Calculated properties

monoclinic Sc₂SnO₄ (C2/c, no. 15) by r2SCAN+rVV10 → calculated smallest valence-to-conduction band separation at the same k-point 3.16 eV
BaRh2Ge2As4 (P2/m), no spin by r²SCAN → cell volume per atom 21.7 Å^3/atom
monoclinic ScAlTiO₅ (C2/c, no. 15) by r²SCAN → D_calc 3.44 g cm⁻³, signed distance to the hull of all other phases (positive above) 85 meV/atom, atomization energy per atom 6.72 eV/atom
orthorhombic Ti₅O₈ (Cmc2₁, no. 36) by r2SCAN+U → D_calc 3.91 g cm⁻³, signed distance to the hull of all other phases (positive above) 16 meV/atom
orthorhombic K₂Ba₂GaGe₂ (Cmcm, no. 63) by r²SCAN → cell volume per atom 42.8 Å^3/atom
tetragonal ordered Sc₀.₅In₀.₅N (P-4m2, no. 115) by r²SCAN → formation energy per atom -0.96 eV/atom
monoclinic FeCoRhSbAs₄ (Pc, no. 7) by r2SCAN+rVV10 → formation energy per atom -0.27 eV/atom
orthorhombic TiNb₃Te₂Se₄ (C222₁, no. 20), double counting: fixed, kelvin: 600 by PBEsol+DMFT at 600 K with a fixed double counting, paramagnetic → PM-state E_gap (DMFT) 0.0 eV, DMFT mass enhancement 2.80, electronic specific heat coefficient γ per formula unit from dynamical mean-field theory 108.6 mJ/(mol K²), largest PM-state long-lived site magnetic moment along one axis calculated with DMFT 1.10 μ_B, maximum instantaneous local moment along a single axis (DMFT) 1.73 μ_B
tetragonal NiTe (P4/nmm, no. 129) by r2SCAN+rVV10 → formation energy per atom -0.16 eV/atom; vs lab value: NiTe (NiAs type, P63/mmc): formation enthalpy -8.52 kcal/mol (298 K)
tetragonal CuMoO₄ (I4₁md, no. 109) by r2SCAN+U → max. atomic moment 0.74 μ_B, saturation magnetic polarisation J_s 0.00 T, energy gain of the FM state over the most stable alternative spin configuration -3 meV per magnetic atom
NH4CdCl3-type SrHfSe₃ by r2SCAN+rVV10 → D_calc 6.41 g cm⁻³, signed distance to the hull of all other phases (positive above) 25 meV/atom, atomization energy per atom 5.20 eV/atom
NaAg2Fe5S9 (P21) by r²SCAN → cell volume per atom 21.7 Å^3/atom